DFT results

- anatase (titanium(IV) oxide), bromine on the oxygen site: r2SCAN closest bromine–oxygen distance, charge state +5 1.97 Å, Br off-site displacement, q = +5 2.68 Å